Compound, Symmetry, Method, DOS(E_F) [per eV per atom]
orthorhombic Mn5Ir, "Amm2, #38", DFT-r2SCAN, 0.72
monoclinic Sr3TcO6, "P21/c, #14", DFT-r2SCAN, 0.20
cubic Ta2WFe, "Fm-3m, #225", DFT-r2SCAN, 0.58
monoclinic Pr2Re3B6, "C2/c, #15", DFT-r2SCAN, 0.40